Calculated properties

r²SCAN ΔSCF predicts that Ga_Ge-As_Ge in rutile GeO2 (charge 0, atom: Ga with 6 O at 1.92 to 1.97 Å, part of the defect) (remark: such values missed their lab check, which had only other elements) has a Ga 2p core-level shift with respect to Ga_Ge in the -1 charge state of 0.47 eV, an initial-state term of ΔE_B(Ga 2p) (reference: Ga on the Ge site, defect charge -1) of 0.47 eV and a final-state component of the Ga 2p CLS (vs. Ga_Ge with q = -1) of 0.00 eV. r²SCAN ΔSCF gives a Ga atom (with a share of the trapped electrons; neighbours O at 1.87, 1.91, 1.96 and 1.99 Å; nearest metal Ga at 2.64 Å; 1.67 Å from the defect) at an O vacancy (charge 0; the missing O was bonded to 3 Ga; nearest metals Ga at 1.7 Å, Ga at 1.7 Å, Ga at 2.1 Å, Ga at 3.1 Å and Ga at 3.2 Å) in amorphous Ga2O3 (remark: not checked against measurements; a learned potential made the glass) a Ga 2p core-level binding energy shift relative to the Ga average in the defect-free film of -0.86 eV. r²SCAN ΔSCF gives a Ga atom (neighbours O at 1.85, 1.87 and 1.92 Å; H at 1.60 Å; nearest metal Ga at 2.80 Å; 1.6 Å from the defect) at an O vacancy holding one H (charge -1; as H on metal; the missing O was bonded to 3 Ga; nearest metals Ga at 1.5 Å, Ga at 1.5 Å, Ga at 1.8 Å, Ga at 3.3 Å and Ga at 3.5 Å) in amorphous Ga-Zn oxide (Ga:Zn = 5:1) (remark: not checked against measurements; a learned potential made the glass; metals trap two of the electrons; without the cell's charged background, about 0.2 eV higher per unit of positive charge) a Ga 2p core-level binding energy shift relative to the Ga average in the defect-free film of -0.32 eV. r²SCAN ΔSCF predicts that a Ga atom (neighbours O at 1.85, 1.87, 1.92 and 1.97 Å; H at 1.75 Å; nearest metal Zn at 2.86 Å; 1.75 Å from the defect) at interstitial H (charge -1; as H on metal; nearest metals Ga at 1.8 Å, Zn at 1.8 Å, Zn at 2.8 Å, In at 2.9 Å and Ga at 3.1 Å) in amorphous In-Ga-Zn oxide (In:Ga:Zn = 1:3:2) (remark: not checked against measurements; a learned potential made the glass; usually not the lowest form at this charge; without the cell's charged background, about 0.2 eV higher per unit of positive charge) has a Ga 2p core-level binding energy shift relative to the Ga average in the defect-free film of -0.46 eV. LAK ΔSCF on r²SCAN geometries predicts that a Ga atom (with a share of the trapped electrons; neighbours O at 1.86, 1.87 and 1.89 Å; nearest metal In at 2.53 Å; 1.68 Å from the defect) at an O vacancy holding one H (charge -1; as H on metal; the missing O was bonded to 2 In and 1 Ga; nearest metals Ga at 1.7 Å, In at 1.8 Å, In at 2.2 Å, Ga at 3.1 Å and Ga at 3.4 Å) in amorphous indium gallium zinc oxide with an atomic ratio of In:Ga:Zn = 3:2:1 (remark: not checked against measurements; a learned potential made the glass; it may ionize in a larger cell; metals trap two of the electrons, and in HSE06 such forms are almost never as stable as charge +1; without the cell's charged background, about 0.2 eV higher per unit of positive charge) has a Ga 2p core-level binding energy shift relative to the Ga average in the defect-free film of -0.81 eV. r²SCAN ΔSCF predicts that a Ga atom (with a share of the trapped electrons; neighbours O at 1.88, 1.88 and 2.00 Å; nearest metal In at 2.67 Å; 1.7 Å from the defect) at an O vacancy holding one H (charge -1; as H on metal; the missing O was bonded to 3 In and 1 Ga; nearest metals Ga at 1.7 Å, In at 1.9 Å, In at 2.4 Å, In at 2.5 Å and In at 3.6 Å) in amorphous In-Ga oxide (In:Ga = 3:1) (remark: not checked against measurements; a learned potential made the glass; it may ionize in a larger cell; metals trap two of the electrons, and in HSE06 such forms are almost never as stable as charge +1; without the cell's charged background, about 0.2 eV higher per unit of positive charge) has a Ga 2p core-level binding energy shift relative to the Ga average in the defect-free film of -0.36 eV. LAK ΔSCF on r²SCAN geometries gives a Ga atom (with a share of the trapped electrons; neighbours O at 1.85, 1.95 and 1.98 Å; nearest metal In at 2.66 Å; 2.41 Å from the defect) at interstitial H (charge -1; as a hydroxyl; nearest metals Zn at 2.4 Å, Ga at 2.4 Å, In at 2.6 Å, In at 2.8 Å and Zn at 3.0 Å) in amorphous In-Ga-Zn oxide (In:Ga:Zn = 2:1:3) (remark: not checked against measurements; a learned potential made the glass; metals trap two of the electrons, and in HSE06 such forms are almost never as stable as charge +1; without the cell's charged background, about 0.2 eV higher per unit of positive charge) a Ga 2p core-level binding energy shift relative to the Ga average in the defect-free film of -0.34 eV. r²SCAN ΔSCF predicts that a Ga atom (with a share of the trapped electrons; neighbours O at 1.84, 1.96 and 2.15 Å; nearest metal In at 2.84 Å; 1.49 Å from the defect) at an O vacancy (charge 0; the missing O was bonded to 1 In and 2 Ga; nearest metals Ga at 1.5 Å, In at 1.9 Å, Ga at 2.4 Å, Ga at 3.3 Å and Ga at 3.7 Å) in amorphous In-Ga-Zn oxide (In:Ga:Zn = 2:3:1) (remark: not checked against measurements; a learned potential made the glass) has a Ga 2p core-level binding energy shift relative to the Ga average in the defect-free film of -0.59 eV. PBEsol ΔSCF on HSE06 geometries gives a Ga atom (bonded to 1 O at 1.84 Å, 1 F at 1.87 Å and 2 As at 2.45 to 2.54 Å; bonded to the added F; 0.6 Å into the In0.5Ga0.5As from the interface) at a Ga dangling bond (backed by two As and one O) with added F (charge 0; at the interface) in a stack of overlayer of Al2O3 on (001)-oriented In0.5Ga0.5As terminated by cations (remark: atoms' shifts narrowly missed their lab check; one small model of the interface; the alloy is an ordered stand-in) a Ga 2p core-level shift (CLS) referenced to the same atom in the defect-free cell of 0.39 eV, a Ga 2p chemical shift due to initial-state effects, relative to the same atom in the defect-free system of 0.14 eV and a ΔE_B^final(Ga 2p), screening term only, vs. the same atom without the defect of 0.25 eV. LAK ΔSCF on r²SCAN geometries gives a Ga atom (neighbours O at 1.82, 1.86 and 1.91 Å; H at 1.61 Å; nearest metal Ga at 3.06 Å; 1.61 Å from the defect) at an O vacancy with one H 3.6 Å away (charge -1; as H on metal; the missing O was bonded to 2 Ga and 1 Zn; the metals nearest to the vacant site are Ga at 1.5 Å, Ga at 1.6 Å, Zn at 2.1 Å, Ga at 3.2 Å and Ga at 3.2 Å) in amorphous Ga-Zn oxide (Ga:Zn = 2:1) (remark: not checked against measurements; a learned potential made the glass; metals trap two of the electrons; includes a lasting rearrangement of the glass; without the cell's charged background, about 0.2 eV higher per unit of positive charge) a Ga 2p core-level binding energy shift relative to the Ga average in the defect-free film of 0.20 eV. r²SCAN ΔSCF predicts that a Ga atom (with a share of the trapped electrons; neighbours O at 1.92, 1.93 and 1.94 Å; nearest metal Zn at 2.45 Å; 1.74 Å from the defect) at an O vacancy (charge 0; the missing O was bonded to 1 In, 1 Ga and 1 Zn; nearest metals Ga at 1.7 Å, Zn at 1.8 Å, Zn at 2.6 Å, In at 2.9 Å and Ga at 3.7 Å) in amorphous indium gallium zinc oxide with an atomic ratio of In:Ga:Zn = 2:1:2 (remark: not checked against measurements; a learned potential made the glass) has a Ga 2p core-level binding energy shift relative to the Ga average in the defect-free film of -0.57 eV. r²SCAN ΔSCF on HSE06 geometries predicts that a Ga atom (bonded to 1 H at 1.57 Å and 3 O at 1.88 to 1.93 Å; bonded to the added H; 0.2 Å into the β-Ga2O3 from the interface) at interstitial H (charge -1; 1.1 Å into the amorphous Al2O3 from the interface) in a stack of amorphous Al2O3 layer on beta-Ga2O3(-201) (remark: atoms' shifts narrowly missed their lab check; one small model of the interface; the glass has partly ordered) has a Ga 2p core-level shift (CLS) referenced to the same atom in the defect-free cell of -1.19 eV. r²SCAN ΔSCF on HSE06 geometries predicts that a Ga atom (bonded to 3 N at 1.93 to 1.94 Å; 2.0 Å from the defect's centre; 1.0 Å into the GaN from the interface at the Ga face (0001) of GaN) at an N vacancy (charge +1; 1.6 Å into the GaN from the interface at the Ga face (0001) of GaN) in a stack of coherently strained Al0.25Ga0.75N on GaN(0001) (remark: atoms' shifts narrowly missed their lab check; one small model of the interface; the alloy is an ordered stand-in) has a Ga 2p core-level shift (CLS) referenced to the same atom in the defect-free cell of 0.53 eV. r²SCAN ΔSCF gives a Ga atom (with a share of the trapped electrons; neighbours O at 1.89 and 2.03 Å; H at 1.70 Å; nearest metal In at 2.64 Å; 1.53 Å from the defect) at an O vacancy holding one H (charge -1; as H on metal; the missing O was bonded to 3 In and 1 Ga; nearest metals Ga at 1.5 Å, In at 2.4 Å, In at 2.4 Å, In at 2.5 Å and Ga at 3.6 Å) in amorphous In-Ga mixed oxide with a molar In-to-Ga ratio of 1:1 (remark: not checked against measurements; a learned potential made the glass; it may ionize in a larger cell; metals trap two of the electrons, and in HSE06 such forms are almost never as stable as charge +1; without the cell's charged background, about 0.2 eV higher per unit of positive charge) a Ga 2p core-level binding energy shift relative to the Ga average in the defect-free film of -0.17 eV. r²SCAN ΔSCF gives a Ga atom (neighbours O at 1.83, 1.86, 1.88, 1.98 and 2.28 Å; nearest metal Ga at 2.88 Å; 2.76 Å from the defect) at interstitial H (charge +1; as a hydroxyl; nearest metals Ga at 2.4 Å, In at 2.6 Å, Ga at 2.7 Å, In at 2.7 Å and Ga at 2.8 Å) in amorphous In-Ga mixed oxide with a molar In-to-Ga ratio of 2:1 (remark: not checked against measurements; a learned potential made the glass; without the cell's charged background, about 0.2 eV higher per unit of positive charge) a Ga 2p core-level binding energy shift relative to the Ga average in the defect-free film of 0.32 eV. LAK ΔSCF on r²SCAN geometries gives a Ga atom (with a share of the trapped electrons; neighbours O at 1.88, 1.95 and 1.97 Å; nearest metal In at 2.91 Å; 1.35 Å from the defect) at an O vacancy with one H 2.6 Å away (charge -1; as H on metal; the missing O was bonded to 1 In and 2 Ga; the metals nearest to the vacant site are Ga at 1.4 Å, In at 1.9 Å, Ga at 2.1 Å, Zn at 3.1 Å and Ga at 3.4 Å) in amorphous indium gallium zinc oxide with an atomic ratio of In:Ga:Zn = 1:4:1 (remark: not checked against measurements; a learned potential made the glass; metals trap two of the electrons, and in HSE06 such forms are almost never as stable as charge +1; without the cell's charged background, about 0.2 eV higher per unit of positive charge) a Ga 2p core-level binding energy shift relative to the Ga average in the defect-free film of -0.62 eV. r²SCAN ΔSCF gives a Ga atom (neighbours O at 1.86, 1.89, 1.91, 1.91 and 2.28 Å; nearest metal Zn at 2.99 Å; 2.0 Å from the defect) at an O vacancy (charge +2; the missing O was bonded to 2 Ga and 1 Zn; nearest metals Zn at 1.8 Å, Ga at 2.0 Å, Ga at 2.4 Å, Ga at 3.0 Å and Zn at 3.2 Å) in amorphous Ga-Zn oxide (Ga:Zn = 1:1) (remark: not checked against measurements; a learned potential made the glass; without the cell's charged background, about 0.2 eV higher per unit of positive charge) a Ga 2p core-level binding energy shift relative to the Ga average in the defect-free film of 0.43 eV. LAK ΔSCF on r²SCAN geometries predicts that a Ga atom (with a share of the trapped electrons; neighbours O at 1.87, 1.88 and 1.98 Å; nearest metal In at 2.64 Å; 1.83 Å from the defect) at an O vacancy (charge 0; the missing O was bonded to 2 In, 1 Ga and 1 Zn; nearest metals In at 1.7 Å, Ga at 1.8 Å, In at 2.7 Å, Zn at 2.7 Å and Ga at 3.6 Å) in amorphous In-Ga-Zn oxide (In:Ga:Zn = 3:1:2) (remark: not checked against measurements; a learned potential made the glass) has a Ga 2p core-level binding energy shift relative to the Ga average in the defect-free film of -0.52 eV. HSE06 ΔSCF on r²SCAN geometries predicts that a Ga atom (neighbours O at 1.83, 1.84, 1.87 and 1.89 Å; nearest metal Zn at 3.08 Å; 1.97 Å from the defect) at an O vacancy (charge +2; the missing O was bonded to 1 Ga and 2 Zn; nearest metals Zn at 2.0 Å, Ga at 2.0 Å, Zn at 2.2 Å, Ga at 3.2 Å and Zn at 3.2 Å) in amorphous Ga-Zn mixed oxide with a molar Ga-to-Zn ratio of 1:2 (remark: not checked against measurements; a learned potential made the glass; includes a lasting rearrangement of the glass; without the cell's charged background, about 0.2 eV higher per unit of positive charge) has a Ga 2p core-level binding energy shift relative to the Ga average in the defect-free film of 0.33 eV. LAK ΔSCF on r²SCAN geometries gives a Ga atom (neighbours O at 1.91, 1.93, 1.94, 2.03, 2.09 and 2.20 Å; nearest metal Ga at 2.78 Å; 3.76 Å from the defect) at an O vacancy (charge +2; the missing O was bonded to 3 Ga; nearest metals Ga at 1.9 Å, Ga at 2.2 Å, Ga at 2.6 Å, In at 2.8 Å and Ga at 3.1 Å) in amorphous In-Ga oxide (In:Ga = 1:2) (remark: not checked against measurements; a learned potential made the glass; includes a lasting rearrangement of the glass; without the cell's charged background, about 0.2 eV higher per unit of positive charge) a Ga 2p core-level binding energy shift relative to the Ga average in the defect-free film of -0.04 eV. r²SCAN ΔSCF gives a Ga atom (with a share of the trapped electrons; neighbours O at 1.87, 1.90 and 1.94 Å; nearest metal Ga at 2.51 Å; 1.76 Å from the defect) at an O vacancy (charge 0; the missing O was bonded to 2 Ga and 1 Zn; nearest metals Ga at 1.6 Å, Ga at 1.8 Å, Zn at 2.5 Å, Zn at 3.0 Å and Zn at 3.4 Å) in amorphous Ga-Zn mixed oxide with a molar Ga-to-Zn ratio of 1:5 (remark: not checked against measurements; a learned potential made the glass) a Ga 2p core-level binding energy shift relative to the Ga average in the defect-free film of -0.24 eV. r²SCAN ΔSCF on HSE06 geometries gives a Ga atom (bonded to 4 N at 1.90 to 1.96 Å; 4.0 Å from the defect's centre; 3.5 Å into the GaN from the interface at the Ga face (0001) of GaN) at interstitial H (charge -1; 0.1 Å into the amorphous Al2O3 from the interface at the Ga face (0001) of GaN) in a stack of Al2O3 on (0001) GaN (remark: atoms' shifts narrowly missed their lab check; one small model of the interface; the glass has partly ordered) a Ga 2p binding energy shift referenced to the average in the interior of defect-free GaN of -0.53 eV. LAK ΔSCF on r²SCAN geometries predicts that a metal with a share of the trapped electrons at interstitial H (charge -1; with two electrons trapped on metals) in amorphous InGaZnO4 (cooled at 3 K/ps) (remark: not checked against measurements; a learned potential made the glass; without the cell's charged background, about 0.2 eV higher per unit of positive charge; some sites may ionize in a larger cell; most sites include a lasting rearrangement of the glass; most sites are probably less stable than at charge +1) has a Ga 2p ⟨ΔE_b⟩ over 11 Ga sites (zero at the mean Ga binding energy of the film without defects) of -0.49 eV, a ΔE_B(Ga 2p) relative to the Ga average in the defect-free film (minimum of 11 Ga sites) of -1.20 eV, a Ga 2p BE shift vs. the defect-free film's Ga mean (highest of 11 sites occupied by Ga) of -0.12 eV, a Zn 2p ⟨ΔE_b⟩ over 6 Zn sites (zero at the mean Zn binding energy of the film without defects) of -0.09 eV, a ΔE_B(Zn 2p) relative to the Zn average in the defect-free film (minimum of 6 Zn sites) of -0.25 eV and a Zn 2p BE shift vs. the defect-free film's Zn mean (highest of 6 sites occupied by Zn) of 0.06 eV. r²SCAN ΔSCF on HSE06 geometries predicts that a Ga atom (bonded to 3 N at 1.87 to 1.88 Å and 1 H at 1.93 Å; bonded to the added H; 3.3 Å into the GaN from the interface at the N face (000-1) of GaN) at interstitial H (charge +1; 5.2 Å into the GaN from the interface at the N face (000-1) of GaN) in a stack of polar-oriented GaN with Si3N4 overlayers (remark: atoms' shifts narrowly missed their lab check; one small model of the interface) has a Ga 2p core-level shift (CLS) referenced to the same atom in the defect-free cell of 1.30 eV. r²SCAN ΔSCF predicts that a Ga atom (with a share of the trapped electrons; neighbours O at 1.89, 1.92 and 1.95 Å; nearest metal Ga at 2.46 Å; 4.03 Å from the defect) at interstitial H (charge -1; as a hydroxyl; nearest metals In at 2.7 Å, In at 2.9 Å, Ga at 3.1 Å, Ga at 3.2 Å and In at 3.2 Å) in amorphous indium gallium zinc oxide with an atomic ratio of In:Ga:Zn = 1:2:1 (remark: not checked against measurements; a learned potential made the glass; metals trap two of the electrons, and in HSE06 such forms are almost never as stable as charge +1; includes a lasting rearrangement of the glass; without the cell's charged background, about 0.2 eV higher per unit of positive charge) has a Ga 2p core-level binding energy shift relative to the Ga average in the defect-free film of -0.21 eV. r²SCAN ΔSCF on HSE06 geometries predicts that a Ga atom (bonded to 3 O at 1.81 to 2.21 Å and 1 N at 1.83 Å; bonded to the added N; 0.2 Å into the amorphous InGaZn4O7 from the interface) at an O vacancy with 2 N in place of 2 O beside it (charge +6; 1.3 Å into the amorphous InGaZn4O7 from the interface) in a stack of amorphous HfO2 on an amorphous InGaZn4O7 substrate (remark: atoms' shifts narrowly missed their lab check; one small model of the interface; includes a wider rearrangement of the stack; an unsure alignment; atoms move off their sites; the defect has rebonded away from its first site) has a Ga 2p core-level shift (CLS) referenced to the same atom in the defect-free cell of 0.82 eV.